Calculated properties

A Nb dopant on a Si site in Y$_5$Si$_3$ (yttrium silicide) in P6$_3$/mcm (substituted fraction x = 1/12) was studied in DFT (r2SCAN), where its a equals 8.462 Å, its lattice parameter c equals 6.397 Å, its mean distance between the dopant and its 11 nearest neighbours equals 3.157 Å and its change in average atomic volume equals 0.424 %.